| compound | symmetry | case | method | result |
|---|---|---|---|---|
| NiO | R-3m, #166 | ε = +1.5% along [1-100], all other strain components zero | PBEsol+DMFT | largest lasting moment of a d shell in the paramagnet 1.881 μB; largest instantaneous moment of a d shell 1.911 μB |
| GaFe<sub>2</sub>Ti | Fm-3m, #225 | (001)-plane biaxial strain: +0.75% | PBEsol+DMFT | largest lasting moment of a d shell in the paramagnet 0.657 μB; largest instantaneous moment of a d shell 1.872 μB; mass enhancement of the quasiparticles 1.796 |
| Sc3Ti2N4 | R-3m | - | PBEsol+DMFT | largest lasting moment of a d shell in the paramagnet 0.072 μB; largest instantaneous moment of a d shell 1.394 μB; mass enhancement of the quasiparticles 1.077 |
| Co<sub>2</sub>S | Cmcm, #63 | - | PBEsol+DMFT | largest lasting moment of a d shell in the paramagnet 0.323 μB; largest instantaneous moment of a d shell 1.503 μB; mass enhancement of the quasiparticles 1.645 |
| PdTa | R-3m, #166 | - | PBEsol+DMFT | largest lasting moment of a d shell in the paramagnet 0.016 μB; largest instantaneous moment of a d shell 0.780 μB; mass enhancement of the quasiparticles 1.011 |
| In2CoAu3Sn3 | P3m1 | on the lattice of In2AgAu3Sn3 | PBEsol+DMFT | largest lasting moment of a d shell in the paramagnet 1.835 μB; largest instantaneous moment of a d shell 1.935 μB |
| Pd<sub>6</sub>MnTa | P4/mmm, #123 | - | PBEsol+DMFT | largest lasting moment of a d shell in the paramagnet 4.120 μB; largest instantaneous moment of a d shell 4.190 μB |
| C15 NbCr2 | Fd-3m | +2% uniaxial strain along [110] | PBEsol+DMFT | largest lasting moment of a d shell in the paramagnet 0.280 μB; largest instantaneous moment of a d shell 2.014 μB; mass enhancement of the quasiparticles 1.262 |